Benchmark for Be15Zr6Co8 (Fm-3m)

Lattice constant a
- calculated, PBE: 10.99 Å
- experiment: 11.1 Å (G phase, Mg6Cu16Si7 type)